chalcopyrite-type ZnSnSb2, Li_Zn, substitution level 1/8 / MS0 (remark: doubtful: it includes the strain energy of another functional's geometry) / substitution energy E_sub -0.12 eV
CdB2GeO6 (space group R-3), Bi_Cd, substitution level 1/4 / GGA-PBEsol / substitution energy E_sub 2.34 eV